Formula & Symmetry & Functional & Conduction band edge spin splitting (HSE06+G0W0 with SOC) [eV] & Fundamental gap from one-shot GW on top of HSE06 including spin–orbit effects [eV] & Onset of unoccupied d states measured from E_C (G0W0+SOC, HSE06 starting point) [eV] \\
\hline
SrNi4O8 & R-3m & spin-polarised G₀W₀@HSE06 (with r2SCAN+U's spin-orbit coupling added) & 0.00 & 2.17 & 0.00 \\